- CsScTe<sub>2</sub> [P6<sub>3</sub>/mmc]: hybrid DFT (HSE06) calculated smallest direct gap 2.245 eV, hole mass (harmonic mean over directions) 0.368 m_e
- wurtz-stannite Cu<sub>2</sub>ZnSiS<sub>4</sub>, ε_[001] = +0.75%, uniaxial: hybrid DFT (HSE06) calculated smallest direct gap 2.702 eV [experimental value: unstrained Cu2ZnSiS4 (wurtz-stannite, Pmn21): smallest direct gap 3.32 eV (300 K)]
- Mg2LaNbO6 [I4/m]: MN12-SX calculated smallest direct gap 3.045 eV
- Hf<sub>2</sub>N<sub>2</sub>S [Immm], ε_[010] = -2.4%, uniaxial: hybrid DFT (HSE06) calculated smallest direct gap 3.257 eV